Simulation summary

| compound | system | method | remark | result |
|---|---|---|---|---|
| bare W(110) | reaction Hf(NMe2)4 → Hf(NMe2)3* + NMe2* (Hf(NMe2)4 = tetrakis(dimethylamido)hafnium) at a full inhibitor layer of (tert-butyl)(dimethylamino)dimethylsilane (bound by SiMe2(tBu)(NMe2) → SiC8H20N* + ½ H2; 2.0 per nm²), 1.48 nm² cell, gas at 10 Pa | transition-state theory on r2SCAN+rVV10 | not checked against measurements; a higher saddle may lie on the way; the inhibitors move aside, over an unknown barrier; with estimated vibrations | log10 of the prefactor of the reaction from the adsorbed state in s⁻¹ (250 °C) 8.2; log10 of the rate constant of the reaction from the adsorbed state in s⁻¹ (250 °C) -21.8 |
| Cu(111) (clean surface) | HfCl4 adsorbed on a full inhibitor layer of acetic acid (bound by AcOH → C2H3O2* + ½ H2; 6.7 per nm²), 1.48 nm² of surface per supercell | transition-state theory on r2SCAN+rVV10 | not checked against measurements; the inhibitors move aside, over an unknown barrier; with estimated vibrations | log10 of the prefactor of molecular desorption in s⁻¹ (250 °C) 16.8; log10 of the rate constant of molecular desorption in s⁻¹ (250 °C) 7.3; log10 of the rate constant of molecular desorption in s⁻¹ (350 °C) 8.8 |
| amorphous SiO2 surface bearing 4.1 OH groups per nm² | reaction O-[C3H9Si]* + Ir(MeCp)(chd) → O-Ir(chd)* + [C3H9Si]MeCp (Ir(MeCp)(chd) = (1,3-cyclohexadiene)(methylcyclopentadienyl)iridium) at a full inhibitor layer of (dimethylamino)trimethylsilane (bound by SiMe3(NMe2) + H* → SiC3H9* + C2H7N; 2.8 per nm²), supercell area 1.45 nm², p_gas = 10 Pa | transition-state theory on HSE06-D3(BJ)//r2SCAN+rVV10 | not checked against measurements; from a constrained structure, not a true saddle; one patch of a glass that a learned potential made; the slab has a lower form; with estimated vibrations | log10 of the rate constant of the reaction from the adsorbed state in s⁻¹ (250 °C) -31.9 |
| amorphous HfO2 with 6.7 OH per nm² | tetrakis(dimethylamido)hafnium adsorbed on a full inhibitor layer of (3-aminopropyl)triethoxysilane (bound by APTES + H* → SiC7H18NO2* + C2H6O; 1.7 per nm²), 1.19 nm² cell, gas at 10 Pa | transition-state theory on ωB97M-V//r2SCAN+rVV10 | not checked against measurements; one patch of a glass that a learned potential made; with estimated vibrations | log10 of the equilibrium fractional coverage by the intact molecule, ignoring reactions (250 °C) -6.1 |